Computed values

Compound & Space group & System & Method & Remark & Result \\
\hline
free-standing Hf$_{0.5}$Zr$_{0.5}$O$_{2}$ slab (parent phase: monoclinic P21/c, orientation: (001), cation layers: 6) & - & layer-ordered Hf/Zr, (2×1) surface cell, no adsorbates, 2 Nd on Hf sites with 1 O vacancy per 53 Å² cell, dopants one cation layer below the surface on the face with the lower pre-doping vacuum level & r2SCAN+rVV10 & not checked against measurements; the doped film is only metastable; includes a move of the O vacancy to the surface & E$_{sol}$(Nd), hexagonal Nd$_{2}$O$_{3}$ consumed, monoclinic HfO$_{2}$ released 0.450 eV per Nd; change with doping in E$_{vac}$(high) − E$_{vac}$(low), with high and low denoting the faces as ranked before doping 1.35 eV \\
4H-SiC substrate with its polar faces covered by nitrided SiO$_{2}$ & - & C atom (bonded to 4 Si at 1.86 to 1.92 Å; 2.4 Å from the defect's centre; 3.3 Å into the 4H-SiC from the interface at the C face (000-1) of 4H-SiC) at interstitial H (charge -1; 2.1 Å into the 4H-SiC from the interface at the C face (000-1) of 4H-SiC) in a stack & PBEsol ΔSCF on HSE06 geometries & atoms' shifts narrowly missed their lab check; one small model of the interface & XPS binding-energy shift of C 1s from the same atom's defect-free value -0.65 eV; initial-state contribution to the C 1s core-level shift relative to the same atom without the defect -0.69 eV; core-hole screening contribution to the C 1s shift with respect to the same atom in the absence of the defect 0.04 eV \\
HfSiO$_{4}$ & I4$_{1}$/amd, No. 141 & nickel at the hafnium position, total spin moment of 2 μB in the 0 charge state and 3 μB in the -1 charge state & DD-r2SCAN & - & generalised configuration coordinate offset ΔQ between the 0 and -1 charge states 7.08 amu^½ Å; maximum ionic displacement between the 0 and -1 charge states 1.00 angstrom \\
near-interfacial oxygen vacancy in the HfSiO$_{4}$/Si(001) system & - & 2.7 Å into the amorphous HfSiO4 from interface 1, the upper (001) face of Si against HfSiO4, total charge 0, reaction: the O vacancy + H2 → 2 H on its cations & r2SCAN + transition-state theory with a kT/h prefactor & one path at one site in one model; the end differs between HSE06 and r2SCAN; not checked against measurements & decadic logarithm of the ZPVE-corrected rate constant of the reverse reaction in s⁻¹ at 125 °C 0.1; decadic logarithm of the ZPVE-corrected rate constant of the reverse reaction in s⁻¹ at 400 °C 5.6 \\
SnF$_{4}$(001) & - & reaction Sn(N2H4)* + 4 F* → Sn vacancy + SnF4(N2H4)(g) at a top Sn atom (originally bonded to 6 F), 1.65 nm² slab cell & r2SCAN+rVV10 & not checked against measurements & desorption energy of the etching product 4.85 eV \\
silicon vacancy close to the Si(111)/Si$_{3}$N$_{4}$ interface & - & 7.0 Å deep on the Si side of interface 1, 4 Si bonds at the site & HISS & one site in one model; the same calculation in HSE06 missed its lab check & U_eff (q = +1) 0.13 eV; U_eff (q = 0) 0.78 eV \\
amorphous SiO2 with 4.1 OH per nm² & - & Si atom (in I2Si; bonded to 2 I, and to 2 O of the surface) of the adsorbed product of the step O-H* + O-SiI3* → (O)2SiI2* + HI (earlier: SiI4 binds at O-H and loses I as HI), coverage 0.69 per nm² & PBEsol ΔSCF on r2SCAN+rVV10 geometries & its lab check passed, but had no case like this; one small patch, and a learned potential made the glass; the surface is metastable, as it has a lower form; the product may have lower forms & Si 2p3/2 BE (vs. E$_{vac}$ of the adsorbate-free surface, one-point calibration to experiment) 108.68 eV; binding energy offset of the silicon 2p3/2 photoemission peak from the substrate's own peak 0.09 eV \\
the transition state of the gas-phase ligand exchange MoBr4 + SiH2Cl2 → MoHBr3 + SiHBrCl2 & - & triplet path & ωB97X-D3(BJ) & - & breaking Mo–Br bond length 2.45 angstrom; Mayer bond order of the breaking Mo–Br bond 0.81; breaking Si–H bond length 1.61 angstrom; Mayer bond order of the breaking Si–H bond 0.49; forming Mo–H bond length 1.81 angstrom; Mayer bond index for the forming Mo-H bond 0.40 \\